Calculated properties

CuBr (copper(I) bromide) (Pa-3, no. 205), pressurized to 4 GPa | PBEsol | lattice constant a: 6.652 Å | density: 6.474 g/cm³ | mean distance to the nearest neighbour: 2.384 Å | shortest distance from Br to its first shell of neighbours: 2.384 Å | longest distance from Br to its first shell of neighbours: 2.580 Å | change in volume: -5.357 %; vs expt.: CuBr (sphalerite, F-43m) at ambient pressure: density = 5.26 g/cm³ (shock-synthesized, metastable contracted cell)
Ta3NbC2N2 (P3m1, no. 156), +1% uniaxial strain parallel to [0001] | PBE | lattice constant a: 3.254 Å | lattice constant c: 11.93 Å | density: 10.44 g/cm³ | mean distance to the nearest neighbour: 2.052 Å | shortest distance from Ta to its first shell of neighbours: 2.040 Å | longest distance from Ta to its first shell of neighbours: 2.111 Å
ordered Si0.5Ge0.5O2 (P21/c, no. 14), (001) biaxial strain, ε = +1.5% | r2SCAN | lattice constant a: 5.181 Å | lattice constant b: 4.373 Å | lattice constant c: 5.093 Å | density: 5.219 g/cm³ | mean distance to the nearest neighbour: 1.785 Å | shortest distance from O to its first shell of neighbours: 1.767 Å
Ti2NBr (Pmm2), +0.75% biaxial strain in the (001) plane | PBE | lattice constant a: 3.057 Å | lattice constant b: 3.166 Å | lattice constant c: 5.971 Å | density: 5.448 g/cm³ | mean distance to the nearest neighbour: 2.303 Å | shortest distance from Br to its first shell of neighbours: 2.690 Å
Li2CoTi3O8 (lithium cobalt titanium oxide) (R-3m, no. 166) | PBE+U | lattice constant a: 5.973 Å | lattice constant c: 14.70 Å
Cd2SeSO8 (Amm2, no. 38) | PBE | lattice constant a: 7.356 Å | lattice constant b: 5.560 Å | lattice constant c: 8.530 Å | density: 4.415 g/cm³ | mean distance to the nearest neighbour: 1.696 Å | shortest distance from Se to its first shell of neighbours: 1.657 Å
MnNF (Pmn21, no. 31), +2% uniaxial strain parallel to [001] | PBEsol | lattice constant a: 2.849 Å | lattice constant b: 9.554 Å | lattice constant c: 4.688 Å | density: 4.579 g/cm³ | mean distance to the nearest neighbour: 1.844 Å | shortest distance from F to its first shell of neighbours: 1.942 Å
BaSb2 (barium antimonide) (P21/m, no. 11), +2.4% uniaxial strain parallel to [001] | PBEsol | lattice constant a: 5.132 Å | lattice constant b: 4.382 Å | lattice constant c: 9.370 Å | density: 6.132 g/cm³ | mean distance to the nearest neighbour: 3.116 Å | shortest distance from Sb to its first shell of neighbours: 2.909 Å